First-principles data

* KNaMg2P2 (P4mm): HISS theoretical widest band gap in the vicinity of the Fermi level 2.576 eV, theoretical E_LUMO − E_HOMO 2.576 eV
* AlCaCu2S4 (I-42m): rMS-RPBEl electronic density of states near the Fermi level (within about 0.4 eV) 0.362 states/eV per atom
* LaPdRuSi2 (I-4m2), barium substituting for lanthanum (BaLa), on 1 of 9 sublattice sites: DFT-LDA electronic density of states near the Fermi level (within about 0.4 eV) 0.579 states/eV per atom
* AlCr3Nb2 (R-3m), tin substituting for aluminum (SnAl), on 1 of 4 sublattice sites: DFT-LDA electronic density of states near the Fermi level (within about 0.4 eV) 0.698 states/eV per atom
* GaGeSbSe (P3m1), atomically thin sheet, 2-layer: r2SCAN+D3(BJ) theoretical lowest direct band-gap energy E_dir 0.846 eV
* AgMg4Sc3 (110) (P4/mmm), 12.3 Å slab: r2SCAN+SOC electronic density of states near the Fermi level (within about 0.2 eV) 0.917 states/eV per atom
* ordered In0.75Al0.25As (Amm2), gallium substituting for indium (GaIn) (site 1 of 2), on 1 of 12 sublattice sites: HSEsol theoretical widest band gap in the vicinity of the Fermi level 0.800 eV, theoretical E_LUMO − E_HOMO 0.800 eV
* CrN3TiZr (110) (I4mm), 4.3 Å slab: HSE12 maximum spin magnetic moment on a single atom 3.123 μ_B
* MoNbPt4 (110) (Pmmm), 4.5 Å slab: GGA-PBEsol work function 4.97 eV
* Mo2S4Te2W (Cm), atomically thin sheet, 2-layer: rev-vdW-DF2 orientationally averaged effective hole mass (harmonic average) 2.820 m_0
* As4Ba3Ca3P2 (R32): MACE-MPA-0 (machine-learned potential) S-wave velocity of the polycrystalline material 2.277 km s⁻¹, Debye temperature from elastic constants 240.9 K
* MnN3SrZr (P21/m): r²SCAN electronic density of states near the Fermi level (within about 0.4 eV) 0.247 states/eV per atom, DOS spin polarization near E_F 5.79 %, maximum spin magnetic moment on a single atom 2.133 μ_B
* S8Sn2TiV (P2/m), atomically thin sheet, 2-layer: r2SCAN+D3(BJ) electronic density of states near the Fermi level (within about 0.2 eV) 0.163 states/eV per atom, DOS spin polarization near E_F 82.53 %, maximum spin magnetic moment on a single atom 1.023 μ_B
* Fe2O7P2 (P21/c): r²SCAN maximum spin magnetic moment on a single atom 3.514 μ_B
* As2In5NP2 (010) (Cm), 6.1 Å slab: GGA-PBEsol ionization potential 5.18 eV
* Co2Ir3La18Ni (P-1): GGA-PBEsol electronic density of states near the Fermi level (within about 0.4 eV) 1.206 states/eV per atom, excess enthalpy over a mechanical mixture of R-3 La6IrCo and R-3 La6IrNi -0.129 meV atom⁻¹
* O3Sm2 (0001) (P-3m1), 17.3 Å slab: GGA-PBEsol surface energy per unit area 0.83 J m-2
* N3WY (Pmc21): r²SCAN lattice parameter a 3.575 Å, cell parameter along the b axis 5.960 Å, unit cell dimension c 6.076 Å
* Hf3Nb4C2N5 (Cm), neutral N vacancy (site 3 of 5), 42-atom cell: GGA-PBEsol electronic density of states near the Fermi level (within about 0.4 eV) 0.346 states/eV per atom
* ordered Cd0.625Hg0.375Se0.5Te0.5 (Pm), phosphorus substituting for tellurium (PTe) (site 1 of 4), on 1 of 8 sublattice sites: r2SCAN+rVV10 energy of substitution 1.62 eV
* ordered Ga0.5Al0.5Sb (100) (Pca21), 15.0 Å slab: MVS ionization potential 5.11 eV
* CoPt4 (I4/mmm), neutral platinum vacancy defect (VPt) (next to 12 Pt), 25-atom simulation cell: HSE electronic density of states near the Fermi level (within about 0.4 eV) 0.524 states/eV per atom, DOS spin polarization near E_F -13.34 %, net spin magnetization integrated over the cell 17.07 μ_B, maximum spin magnetic moment on a single atom 2.416 μ_B
* BeHg2PbS4 (P-42m): rMGGAC reflectance at 589 nm 24.65 %, index of refraction at 589 nm 2.852, extinction coefficient k at 589 nm 0.550, index of refraction at 193 nm 1.734, extinction coefficient k at 193 nm 1.392
* ZrTa2Pt2Se10 (P3m1), neutral Cu interstitial, 45-atom cell, from the pure elements: r2SCAN+D3(BJ)-ATM (remark: doubtful: it includes the strain energy of another functional's geometry) ΔE_f 0.26 eV